First-principles data

Q: What does DD-PBE0 give for a single absorbed water molecule (intact H₂O or 2 OH) in bulk amorphous Ga-Zn oxide, Ga:Zn = 1:2 (remark: a learned potential made the glass; not checked against measurements, and a related check on crystals missed)?
A: The std. dev. over void-side sites of the hydroxyl-pair minus whole-molecule energy is 0.25 eV.